[optB88-vdW//rev-vdW-DF2] balanced reaction RuCl4(g) + 4 Al(CH3)3(g) ⟶ Ru(s) + 4 CH3(g) + 4 Al(CH3)2Cl(g) (remark: this method missed its lab check, putting depositions too far uphill): ZPE-uncorrected reaction energy (electronic energies only) = 0.43 eV, thermodynamic driving force as ΔG of reaction at 200 °C, each gas at 1 bar = -1.87 eV, thermodynamic driving force as ΔG of reaction at 300 °C, each gas at 1 bar = -2.29 eV, thermodynamic driving force as ΔG of reaction at 400 °C, each gas at 1 bar = -2.70 eV
[RPBE//rev-vdW-DF2] reaction MoOCl3(g) + NH3(g) → Mo(s) + 1/2 N2(g) + 1/2 O2(g) + 3 HCl(g) (remark: this method missed its lab check, putting depositions too far uphill): ZPE-uncorrected reaction energy (electronic energies only) = 3.81 eV, thermodynamic driving force as ΔG of reaction at 200 °C, each gas at 1 bar = 2.45 eV, thermodynamic driving force as ΔG of reaction at 300 °C, each gas at 1 bar = 2.23 eV, thermodynamic driving force as ΔG of reaction at 400 °C, each gas at 1 bar = 2.01 eV
[RPBE//rev-vdW-DF2] formation of solid Rh and gaseous 9 CO2 + 37/6 H2 + 4/3 H2O from gas-phase Rh(CH2CHCH2)3 + 29/3 O2 (remark: this method missed its lab check, putting depositions too far uphill): ZPE-uncorrected reaction energy (electronic energies only) = -38.97 eV, thermodynamic driving force as ΔG of reaction at 200 °C, each gas at 1 bar = -42.87 eV, thermodynamic driving force as ΔG of reaction at 300 °C, each gas at 1 bar = -43.51 eV, thermodynamic driving force as ΔG of reaction at 400 °C, each gas at 1 bar = -44.17 eV